According to LDA, the CuKH$_{2}$(110) surface [C2/m, monoclinic] (8.3-Å-thick slab) (remark: doubtful: it includes the strain energy of another functional's geometry) has a surface energy of 0.69 J/m2.
At the GGA-PBEsol level, infinite-layer NiLaO$_{2}$ shows a density of states within about 0.4 eV of the Fermi level of 0.237 states/eV per atom and a largest spin moment on one atom of 0.588 μB.
At the optPBE-vdW level, a Cl substitutional on Te (3-fold site) in a sheet of As$_{2}$Te$_{3}$ (dopant: Cl, 8.33%) (remark: doubtful) shows a work function of 4.62 eV.
According to r2SCAN+D3(BJ), Mo substituting for V in BiVO4 [Pnna] (1 in 8) has a net spin moment of the cell of 1 μB and a largest spin moment on one atom of 0.353 μB.
At the LDA level, the Al$_{2}$GaSb$_{3}$(010) surface [Cc, monoclinic] (6.5-Å-thick slab) shows an electron affinity of 4.95 eV.
According to GGA-PBEsol, the InCu$_{3}$Ag(001) surface [P-1, triclinic] (18.2-Å-thick slab) has a mean distance to the nearest neighbour of 2.559 Å, a distance between the film's outermost nuclei of 17.07 Å and a shortest distance between two atoms of 2.402 Å.
According to GGA-PBEsol, Li3UO4 [I4/mmm] has a largest spin moment on one atom of 0.782 μB.
According to r2SCAN-L, a neutral Ag vacancy (site 3 of 4) in Ag9Zn2Al [P4/mmm] (24-atom cell, from the pure elements) (remark: doubtful: it includes the strain energy of another functional's geometry) has a formation energy of 0.51 eV.
At the r2SCAN+D3(BJ) level, a neutral interstitial H atom in Sb$_{4}$Se$_{3}$ [R-3m, rhombohedral] (28-atom host supercell) shows a calculated gap between filled and empty levels of 0.000 eV.
According to HISS+SOC, the (11-20) surface of NiAuSnSb [P3m1] (8.2 Å film) has a density of states within about 0.2 eV of the Fermi level of 0.415 states/eV per atom.
At the GGA-PBEsol level, AlIr$_{6}$Nb$_{2}$Si$_{3}$ [I4mm, tetragonal] shows a volume of 13.9 Å³/atom.
According to r2SCAN+SOC, a Lu substitutional on Y in AlSc$_{2}$YC [P4/mmm, tetragonal] (site fraction 1/8) (remark: doubtful: the average over energy may be far from the value at the Fermi level itself, and can even change the other way) has a density of states within about 0.4 eV of the Fermi level of 0.292 states/eV per atom.
At the MACE-MPA-0 (machine-learned potential) level, Sb2TaVO8 [Cm] (remark: doubtful: the cell and its end members may not have kept one structure) shows an energy of mixing from SbVO4 and SbTaO4 in the Cmc21 structure of 3.260 meV/atom.
At the r²SCAN level, Fe6BSi2 [P-62m] shows a net magnetic moment of 1.49 μB/atom.
At the vdW-DF3-opt1 level, a neutral Nb vacancy (site 2 of 5) in MoNb$_{14}$Ta [P4/mmm, tetragonal] (32-site supercell, all Δμ = 0 relative to the elemental phases) (remark: doubtful: it includes the strain energy of another functional's geometry) shows a formation energy of 2.70 eV.
At the HSE12s level, a Zn substitutional on Mg in TiMg [P4/nmm, tetragonal] (site fraction 1/18) shows a density of states within about 0.4 eV of the Fermi level of 0.476 states/eV per atom.
At the HISS level, SnZrS$_{4}$ [C2/m, monoclinic] shows a calculated band gap of 2.20 eV.
According to r²SCAN, the (110) surface of NbW [P4/nmm] (11.2 Å film) has a mean distance to the nearest neighbour of 2.705 Å, a distance between the film's outermost nuclei of 9.644 Å and a shortest distance between two atoms of 2.612 Å.
According to rVV10, a free-standing 2D crystal of GaHgTeI [P3m1, trigonal] (1L) has a hole mass (harmonic mean over directions) of 0.474 m_e.
According to r2SCAN+rVV10, the CdAuKS$_{2}$(010) surface [P2/c, monoclinic] (21.4-Å-thick slab) has a surface energy of 0.64 J/m2.
According to r²SCAN, a (110) film of ScAuAgGa (about 9 Å thick) has a work function of 4.05 eV.
At the r2SCAN+SOC level, Cs2IrCl4Br2 [I4/mmm] (remark: doubtful) shows a largest spin moment on one atom of 0.244 μB and a largest orbital moment on one atom, in size of 0.389 μB.
According to r2SCAN-L, a neutral La-on-Mg antisite (next to 4 Ca and 4 La) in Ca3Mg4La [P4/mmm] (32-atom cell, from the pure elements) (remark: doubtful: it includes the strain energy of another functional's geometry) has a formation energy of 0.45 eV.
According to GGA-PBEsol, the (110) surface of Pd4CuAl3 [P4/mmm] (6.4 Å film) has a work function of 4.84 eV.
According to HISS, the (110) surface of Fe3Al2B2 [Cmmm] (5.7 Å film) has a density of states within about 0.2 eV of the Fermi level of 0.174 states/eV per atom, a spin polarisation near the Fermi level of 25.35 % and a largest spin moment on one atom of 2.910 μB.
At the r²SCAN level, the (10-10) surface of Ni5Si [P-62m] (3.7 Å film) shows a density of states within about 0.2 eV of the Fermi level of 0.767 states/eV per atom, a spin polarisation near the Fermi level of -50.12 % and a largest spin moment on one atom of 0.598 μB.
At the GGA-PBEsol level, the Sn$_{2}$GaZr$_{5}$(100) surface [I4/mcm, tetragonal] (11.1-Å-thick slab) shows a surface energy of 1.75 J/m2.
At the r²SCAN level, a Co substitutional on Cu in CuMoWNb [F-43m, cubic] (site fraction 1/8) shows a substitution energy of -0.65 eV.
According to HSE, a Sb substitutional on Nb in NbZr$_{3}$C$_{2}$N$_{2}$ [P-6m2, hexagonal] (site fraction 1/4) has a substitution energy of 7.23 eV.
According to r²SCAN, a Ti substitutional on Fe in naquite (FeSi) (site fraction 1/16) (remark: doubtful) has a substitution energy of -0.24 eV.
According to HSE, a C substitutional on N (site 1 of 4) in ordered Sc$_{0.5}$Al$_{0.5}$N [C2/m, monoclinic] (site fraction 1/16) has a calculated widest gap near the Fermi level of 1.573 eV and a calculated gap between filled and empty levels of 0.000 eV.
At the HSE level, a Ni substitutional on Pt in PtRu$_{2}$Sc$_{3}$ [P-3m1, trigonal] (site fraction 1/6) shows a density of states within about 0.4 eV of the Fermi level of 0.335 states/eV per atom.